| crystal | case | functional | remark | reaction energy to the fully separated products, referenced to the separated reactants [eV] |
|---|---|---|---|---|
| a-HfO<sub>2</sub> with an OH site density of 6.7 sites/nm² | reaction [C4H9S]* + ZrCl4 → Cl* + [C4H9S]ZrCl3 at a full inhibitor layer of butanethiol (bound by BuSH + OH* → C4H9S* + H2O; 3.3 per nm²), 1.19 nm² cell | rev-vdW-DF2//r2SCAN+rVV10 | not checked against measurements; one patch of a glass that a learned potential made | 0.36 |